When GaEt3 adsorbed on bare In0.5Ga0.5As(110) (molecular adsorbate, areal density 0.69 nm⁻²) is calculated with rev-vdW-DF2//r2SCAN+rVV10 (remark: the same calculation in r2SCAN+rVV10 missed its lab check; the alloy is an ordered stand-in), the adsorption energy, defined as E(adsorbate/surface) − E(surface) − E(free adsorbate) is -1.08 eV. When the reaction W(CH3)6(g) + (CH3)2NNH2(g) → W(s) + CH3NCH2(g) + HCN(g) + 5 CH4(g) is calculated with rev-vdW-DF2 (remark: this method missed its lab check, putting depositions too far uphill), the electronic energy change of the reaction, ΔE is -4.31 eV, the Gibbs free energy change at 200 °C for gaseous reactants and products each at 1 bar is -7.81 eV, the Gibbs free energy change at 300 °C for gaseous reactants and products each at 1 bar is -8.48 eV and the Gibbs free energy change at 400 °C for gaseous reactants and products each at 1 bar is -9.14 eV. We ran RPBE//rev-vdW-DF2 on the surface reaction SiH4_ads → SiH3_ads + H_ads on Ru(0001) with 6.9 × 10¹⁴ cm⁻² of preadsorbed Cl (A = 1.02 nm²) (remark: any barrier to entering the layer is left out) and found that its Ea,app (from the gas-phase reactant) is 0.16 eV. We ran hybrid DFT (HSE06) on a substitutional Au impurity at the Si site in alpha-quartz silica (space group P3221) (most stable geometry for each charge state) (remark: depends on the cell's size; not checked against measurements) and found that its formation energy relative to the unstrained crystal at -1.5% hydrostatic volume strain, charge -1, Fermi energy at the valence band edge is 128 meV, its formation energy relative to the unstrained crystal at +1.5% hydrostatic volume strain, charge -1, Fermi energy at the valence band edge is -112 meV, its formation enthalpy change of the defect in charge state -1 with +2% equibiaxial strain in the (001) plane, Fermi energy at the valence-band edge is -153 meV, its E_form(ε = -1%) − E_form(ε = 0), uniaxial σ ∥ [100], q = -1, EF = EV, lowest-energy orientation is -13 meV and its E_form(ε = +1%) − E_form(ε = 0), uniaxial σ ∥ [100], q = -1, EF = EV, lowest-energy orientation is -100 meV. When the aqueous cleavage of the Ge-Si bond of Ge(OH)2-Si on an edge of a ten-atom cage cut from silicon and capped with H, as on a (100) face, with Si elsewhere (a cluster model of SiGe) by water (in neat water with 3 additional explicit waters, direct route without adduct formation) is calculated with ωB97M-V/SMD//B3LYP-D4 (remark: this method missed its lab check; rough, as its top isn't a saddle; ωB97M-V's barriers for Ge and SiGe are far above those from measured etch rates), the contribution of the gas-phase electronic energy to Δ‡G at T = 25 °C is 87.9 kJ mol⁻¹, the solvation part of ΔG_act (continuum model, T = 25 °C) is -12.1 kJ mol⁻¹, the zero-point component ΔE_ZPE of the Gibbs activation energy at 25 °C is 4.8 kJ mol⁻¹, the thermal enthalpy contribution to the Gibbs free energy of activation at 25 °C is -4.4 kJ mol⁻¹ and the -TΔS term in the Gibbs free energy barrier at 25 °C is 54.5 kJ mol⁻¹. When the intermediate in the aqueous cleavage of the Si-O bond of Si(OH)2-O in the ring Si(OH)2O(SiH2O)4 (a cluster model of SiO2) by F⁻ with NH4⁺ (3 further explicit waters, etchant at 1 mol/L, its parts already together, associative path; at this point: adduct) is calculated with ωB97M-V/SMD//B3LYP-D4, the Wiberg index of the scissile Si–O bond to the leaving group is 0.53, the intrinsic atomic orbital partial charge on the central silicon atom is 1.89 e, the intrinsic atomic orbital (IAO) charge of the departing oxygen is -1.02 e and the bond order (Wiberg) of the new Si–F linkage is 0.48. We ran HSE06 (partly with r2SCAN force constants) + T-matrix and Boltzmann transport on a substitutional S impurity at the C site in 3C-silicon carbide (q = +1, S = 1/2, n_def = 1 × 10²⁰ cm⁻³, T = 300 K, RTA solution, no scattering by free electrons or holes) (remark: the same calculation in r2SCAN missed its lab check on dopants that give free carriers; the defect's scattering is probably a little low; leaves out scattering by the defect's spin or reorientation; may not be converged in the phonon mesh) and found that its frequency below which phonons carry 50% of the heat is 3.6 THz and its phonon mean free path ℓ at which the normalised accumulated κ is 50% is 1100 nm. We ran rev-vdW-DF2 on the band of the bend of CH bonded to two C and Mo (mixed with the C-C stretch of CH bonded to two C and Mo; bend of CH bonded to two C and two Mo; the higher in wavenumber of 2 such; one mode per cell) at the reacting site before the step C5H5* → C5H4* + H* (earlier: Cp is adsorbed alone) on bare Mo(110) (1.1 nm² cell) (remark: such values missed their lab check in r2SCAN+rVV10) and found that its harmonic vibrational wavenumber ν̃ is 1317 cm^-1. We ran DFT (r2SCAN) on a substitutional Si impurity at the Ta site in tetragonal Ta4N3 (space group I4/mmm) (B1-derived structure with ordered vacancies, energetically preferred inequivalent site) and found that its Bader charge on Si is 0.42 e, its local magnetic moment on Si is 0 μ_B, its defect relaxation volume is 1.8 Å3 and its d_min(Si-N) is 1.76 angstrom. When an ordered monolayer of the alcohol C8H18O (R-OH → RO* + H*, R = octyl, H* on a surface anion) on clean MgO(100) (3.25 molecules per square nanometre, with 2 in the computational cell) is calculated with BEEF-vdW on rev-vdW-DF2 geometries (remark: this kind of calculation missed its lab check; such changes were mostly too negative; protons moved, so the layer isn't quite the equation's product), the coating-induced vacuum level shift without band bending is -0.06 eV. We ran DFT (r2SCAN) on a defect pair of a C interstitial defect and a vacancy on the Ni sublattice in orthorhombic Al3Ni (space group Pnma) (remark: a host atom left its site as it relaxed; another form has nearly the same energy) and found that its relaxation volume in a 192-site supercell is 0.5 Å3, its distance from the point-defect atom to the closest aluminum atom is 1.97 angstrom and its separation between the C defect and the vacancy center is 1.84 angstrom. When an O atom (of a hydroxyl; neighbours Ga at 1.87 Å (which has 4 O), Ga at 2.26 Å (5 O), In at 2.32 Å (6 O); H at 0.993 Å; 0.99 Å from the defect) at interstitial H (charge +1; as a hydroxyl; nearest metals Zn at 2.3 Å, Zn at 2.4 Å, Ga at 2.4 Å, Ga at 2.5 Å and In at 3.0 Å) in amorphous multicomponent oxide with In, Ga and Zn cations in a mole ratio of 2:3:1 is calculated with r2SCAN with half a core hole (remark: such values missed their lab check; a learned potential made the glass), the O K-edge NEXAFS onset shift referenced to the same atom without the defect is 1.84 eV and the centre-of-gravity shift of the O K-edge absorption spectrum with respect to the same atom in the defect-free cell is 1.43 eV. We ran HISS on F on O's site in θ-Al2O3 (space group C2/m) (on the O site with 3 Al neighbours at a mean 1.79 Å, net spin 0 μB at charge +1 and 1 μB at charge 0, in a metastable form at charge +1) (remark: one charge is never the lowest (negative U)) and found that its generalised configuration coordinate offset ΔQ between the +1 and 0 charge states is 3.06 amu^½ Å and its largest atom displacement on changing charge state, +1/0 is 0.46 angstrom. We ran r2SCAN+rVV10 on Ca/Zr co-substituted wurtzite GaN with cation-site fractions of 16.7% Ca and 16.7% Zr (ε = 0% (biaxial), (0001) film, Ga32Ca8Zr8N48 SQS supercell, collective wurtzite-to-wurtzite inversion via the layered-hexagonal geometry) and found that its transition-state cell volume normalized per cation site is 24.54 Å3, its c/a (TS) is 1.500 and its calculated energy gap (at the transition state) is 1.83 eV. We ran HISS on a defect pair of a substitutional Ti impurity at the Hf site and a vacancy on the O sublattice in monoclinic hafnium oxide (4-coordinate O site, mean O–Hf bond length 2.20 Å, spin-only moments 1 μB (charge -1) and 2 μB (charge -2)) (remark: the host also self-traps holes; such values missed their lab check) and found that its vertical emission energy for recombination of a valence band hole with the defect in charge state -2 is 4.88 eV. When HCN on Ir(100) is calculated with detailed balance with unit sticking on RPBE//rev-vdW-DF2 (remark: the same calculation in rev-vdW-DF2 missed its lab check on binding energies), the log10 of the desorption rate constant in s⁻¹ at 200 °C is 1.9, the log10 of the desorption rate constant in s⁻¹ at 300 °C is 4.6 and the log10 of the desorption rate constant in s⁻¹ at 400 °C is 6.4. We ran hybrid DFT (HSE06) on interstitial Ta in MgZn3Se4 (space group P-43m) (an ordered alloy) (remark: a lower state may be missing; this method missed its lab check on levels) and found that its ZPL (h⁺ capture at q = +1) is 2.08 eV, its Franck–Condon shift for hole capture at charge +1 is 0.69 eV, its average phonon energy for hole capture in charge state +1 is 17 meV, its lower bound to the Huang-Rhys S factor for hole capture at a centre in charge state +1 is 40.6, its classical barrier for nonradiative hole capture in charge state +1 is 0.71 eV and its Eem (radiative h⁺ capture, initial charge +1) is 1.40 eV. When the cleavage of the Ta–O bond by aqueous OH⁻ in the TaO(OH)2-OTaO(OH)2 cluster model of Ta2O5 (hydrolysis, 1 extra explicit water, 1 M etchant) is calculated with LC-ωPBE-D3(BJ)/SMD//B3LYP-D4 (remark: this method missed its lab check; includes the metal's uptake of water; the metal may hold too few waters; with so few waters the separated reactants lie too high, so the etchant seems too reactive; forms with a further bridge, which can be much lower, were left out), the Gibbs free energy of the reactant complex relative to the separated reactants at 25 °C is -113.6 kJ mol⁻¹, the ΔG‡ (Ta–O cleavage, 25 °C, vs. separated reactants) is -64.5 kJ mol⁻¹ and the relative free energy of the product complex (PC) at 25 °C, with the sum of the isolated reactants set to zero is -66.5 kJ mol⁻¹. When Re on Zr's site in ZrSiO4 (space group I41/amd) is calculated with hybrid DFT (HSE06), the emission FWHM at 300 K for electron capture in charge state +1 is 0.91 eV. We ran hybrid DFT (HSE06) on a substitutional Hg impurity at the Si site in β-silicon nitride (charge +1, spin 3/2, about C1 symmetry, nucleus: Si with 4 N at 1.71 to 1.75 Å, 4.2 Å from the atom with the most spin, mean of 2 alike) (remark: the ground state is unsure; the isotropic part lacks core polarization) and found that its weakest principal silicon-29 hyperfine coupling is 8.49 MHz, its intermediate-magnitude principal value of the ²⁹Si hyperfine tensor is 8.73 MHz and its largest-magnitude principal component of A(²⁹Si) is 9.06 MHz. When a free-standing 1.46 nm thick (110) film of PtAl2 (space group Fm-3m) (7 atomic layers, 300 K, current along [001]) is calculated with RPBE on rescaled r2SCAN geometries (remark: not checked against measurements), the Sharvin conductance per unit width is 13.2 G₀/nm, the ballistic conductance per unit area is 0.690 ×10¹⁵ S/m², the ballistic conductance per area normalized to the bulk value is 0.768 and the conductivity ratio σ/σ_bulk assuming equal, constant relaxation times is 0.554. When a Zr atom (bonded to 4 Cl, and to 2 Ge of the surface) of intact adsorbed ZrCl4 on p(2×2) asymmetric-dimer phase of clean Si0.5Ge0.5(100) (adsorbed at an areal density of 0.82/nm²) is calculated with HSE06 ΔSCF on r2SCAN+rVV10 geometries (remark: not checked against measurements; one random arrangement of the alloy; less sure, as electrons probably drifted into a level that the hole pulls down; less sure for a transition metal in a compound), the shift in Zr 3d5/2 core ionisation energy relative to zirconium attached to 4 Cl in ZrCl4 gas is -2.74 eV. We ran hybrid DFT (HSE06) on a defect pair of a substitutional Mg impurity at the B site and a vacancy on the N sublattice in c-boron nitride (charge +1, spin 1/2, about C3v symmetry, nucleus: B with 4 N at 1.55 to 1.57 Å, 2.56 Å from the atom with the most spin, mean of 3 alike) (remark: the sign means little, as η is near 1) and found that its e²qQ/h for ¹¹B is -0.41 MHz and its EFG asymmetry parameter η is 0.95. We ran DD-PBE0 on HSE06 geometries on a substitutional Pt impurity at the Zr site in monoclinic zirconia (space group P21/c) (charge -3, spin 1/2, about C1 symmetry, nucleus: O with 3 Zr at 2.10 to 2.19 Å and 1 Pt at 2.33 Å, 2.33 Å from the atom with the most spin) (remark: this charge is never the stable one) and found that its isotropic hyperfine parameter a for ¹⁷O is -84.5 MHz, its ¹⁷O anisotropic HFCC A_aniso (A∥ = A_iso + 2A_aniso) is -23.8 MHz, its ¹⁷O quadrupole coupling constant is -1.68 MHz and its local spin population from Voronoi analysis is 0.149 electrons.